DFT results

When Te diffusion in fcc Rh (bulk) is calculated with RPBE (remark: the same calculation in r2SCAN missed its lab check), the energy of substitutional Te relative to the lowest-energy Te configuration there is 0.00 eV and the energy of substitutional Te paired with an Rh-site vacancy, relative to the lowest-energy Te state there is 1.16 eV.